Computed values

| Compound | Case | Method | Remark | Initial-state Zn 1s core-level shift (CLS) from the mean Zn binding energy in the defect-free film [eV] | Initial-state Zn 1s core-level binding energy shift relative to the same atom in the defect-free structure [eV] |
|---|---|---|---|---|---|
| amorphous In-Zn-O with In:Zn = 1:2 | Zn atom (bonded to 3 O; to 4 O without the defect; 3.00 Å from the defect) at an O vacancy (charge +2; the missing O was bonded to 2 In and 2 Zn; nearest metals Zn at 2.3 Å, Zn at 2.3 Å, In at 2.7 Å, In at 3.0 Å and Zn at 3.0 Å) | r²SCAN | not checked against measurements; a learned potential made the glass; without the cell's charged background, about 0.2 eV higher per unit of positive charge; with the core hole its sign may differ | 0.70 | 0.51 |